Computed values

| Formula | System | Functional | Remark | Total Bader charge of the atoms that came from the gas (with the products adsorbed) [e] |
|---|---|---|---|---|
| bare (111) surface of cubic bixbyite Y$_{2}$O$_{3}$ | etch step PF3(g) → F (on 3 Y) + PF2 (on 1 O and 1 Y) (PF3 breaking its P-F bond), 1.94 nm² supercell | r²SCAN+rVV10 | charges from the smooth valence density | -0.18 |